At the DFT (PBE) level, the neutral point defect Hf_Ti (site 1 of 2) in monoclinic HfZrTi₂O₈ in P2 (36-atom simulation cell) shows an average outward relaxation of the first-neighbor shell around the defect of 0.085 Å and a maximum atomic displacement in the host lattice of 0.108 Å.
According to SevenNet-l3i5 (machine-learned potential), orthorhombic Co₂Ni₂Cu₃Pd in Pmm2 has a bulk modulus K of 197 GPa.
At the DFT (PBE) level, rhombohedral Cu₂Al₃ in R3̄m shows a cell volume per atom of 14.4 Å³ per atom.
At the DFT (PBEsol) level, the (110) surface of L10 PdNi in P4/mmm (11.3 Å film) shows a mean NN distance of 2.547 Å, a distance between the top and bottom atomic planes of the slab of 9.487 Å and a shortest interatomic distance of 2.489 Å.
According to DFT (PBE), a (112̄0)-oriented trigonal RhCo₂ surface in P3̄m1 (film thickness 6.5 Å) has a surface energy of 2.19 J/m^2.
At the DFT (PBEsol) level, the point defect C_N in rhombohedral ScGaN₂ in R3̄m (substituted fraction x = 1/14) (remark: doubtful: it includes the strain energy of another functional's geometry) shows a ΔE_sub of 3.75 eV.
According to PET-OMat-S (machine-learned potential), the (110) surface of Ni2GeSi in Pmm2 (4.6 Å film) has a surface energy of 0.77 J/m^2.
At the DFT (PBE) level, a (001)-oriented monoclinic Pt₂Ni₃ surface in C2/m (film thickness 12.6 Å) shows a mean NN distance of 2.534 Å, a distance between the top and bottom atomic planes of the slab of 11.40 Å and a shortest interatomic distance of 2.485 Å.
At the DFT (r2SCAN) level, L12 PtNi₃ shows an electronic density of states near the Fermi level (within about 0.4 eV) of 1.147 states/eV per atom, a near-E_F spin polarization of -73.11 % and a maximum site-projected spin moment of 0.943 Bohr magnetons.
At the DFT-LDA level, an atomically thin sheet of beta-GaS (4-layer) shows a CBM depth below vacuum of 4.29 eV.
According to DFT (PBEsol), the neutral point defect V_Ga (next to 4 Sb) in rhombohedral Ga₂Al₂AsSb₃ in R3m (32-atom simulation cell) has a calculated HOMO-LUMO gap of 0.000 eV.
At the DFT (r2SCAN) level, monoclinic In₆PAs₄Sb in Pm shows a calculated HOMO-LUMO gap of 0.000 eV.
At the DFT (r2SCAN) level, SnSi3C4 in P-43m shows a mass per unit volume of 4.497 g/cm^3, a mean NN distance of 1.940 Å, a unit-cell parameter a of 4.526 Å, an avg. distance from Sn to its 4 NNs of 2.105 Å and an avg. distance from Si to its 4 NNs of 1.916 Å.
At the PBE+D3(BJ) level, a neutral P vacancy in AlPS2Se2 in P-4 (24-atom cell, from the pure elements) shows a ΔE_f of 3.90 eV.
According to PET-OMat-S (machine-learned potential), the neutral point defect Hᵢ in wurtzite ZnS (Zn-rich chemical potentials, 36 atoms per supercell, biaxial ε_∥ = -0.5% in (0001)) has a ΔE_f of 1.65 eV.
At the r²SCAN+rVV10 level, a (0001)-oriented hexagonal TaSi₂ surface (film thickness 8.7 Å) shows an electronic density of states near the Fermi level (within about 0.2 eV) of 0.666 states/eV per atom.
At the MACE-MPA-0 (machine-learned potential) level, monoclinic GaAl₅P₄Sb₂ in Cm shows a bulk modulus K of 75 GPa.
At the DFT-LDA level, a (100)-oriented tetragonal HfCoNiSi₂ surface in I4̄m2 (film thickness 3.7 Å) (remark: doubtful: it includes the strain energy of another functional's geometry) shows a surface energy of 2.59 J/m^2.
According to DFT (PBE), a (112̄0)-oriented rhombohedral InBAsBi surface in R3m (film thickness 8.3 Å) has a mean NN distance of 2.279 Å, a distance between the top and bottom atomic planes of the slab of 7.086 Å and a shortest interatomic distance of 1.997 Å.
At the DFT (PBEsol) level, the neutral point defect V_Zn in tetragonal MgZnO₂ in P4̄m2 (32-atom simulation cell) shows a total spin moment per cell of 2 Bohr magnetons and a maximum site-projected spin moment of 0.263 Bohr magnetons.
At the DFT (PBEsol) level, a (112̄0)-oriented hexagonal NbC surface in P6₃/mmc (film thickness 4.7 Å) shows a surface energy of 3.44 J/m^2. In experiments on NbC (Fm-3m), the mean surface energy is 2.35 J/m².
According to DFT (PBEsol), tetragonal HfTiO₄ in I4₁/amd has a mass per unit volume of 6.714 g/cm^3, a mean NN distance of 1.845 Å, a unit-cell parameter a of 6.737 Å, a cell length c of 6.330 Å and an avg. distance from Ti to its 4 NNs of 1.796 Å. In the lab, HfTiO4 (Pbcn) shows a density of 7.21 g/cm³.
According to DFT-LDA, orthorhombic Cs₂Ni₃Se₄ in Fmmm (remark: doubtful: it includes the strain energy of another functional's geometry) has a heat of formation of -0.63 eV/atom.
At the DFT (PBEsol) level, a (001)-oriented monoclinic Ga₂Al₂SiO₈ surface in C2/m (film thickness 22.4 Å) shows a mean NN distance of 1.782 Å, a distance between the top and bottom atomic planes of the slab of 21.70 Å and a shortest interatomic distance of 1.729 Å.